When La₂AgIn₃ (P3m1) (at 1.5 GPa) is calculated with SCAN, the atomic volume is 26.8 A^3/atom.
We ran HSE06 on PdZn₃ (I4/mmm) and found that its atomic volume is 14.3 A^3/atom.